| formula | system | theory | remark | ⁶⁷Zn quadrupole coupling constant (C_Q) [MHz] |
|---|---|---|---|---|
| a-InGaZnO4 (cooling rate 270 K/ps) | Zn atom (bonded to 4 O; 3.67 Å from the defect) at an O vacancy holding one H (charge -1; as H on metal; the missing O was bonded to 1 In, 1 Ga and 1 Zn; nearest metals Zn at 1.5 Å, Ga at 2.0 Å, In at 2.8 Å, In at 3.2 Å and Ga at 3.3 Å) | HSE06 on r2SCAN geometries | such values missed their lab check; a learned potential made the glass; it may ionize in a larger cell; metals trap two of the electrons, and in HSE06 such forms are almost never as stable as charge +1; the sign means little, as η is near 1 | -17.1 |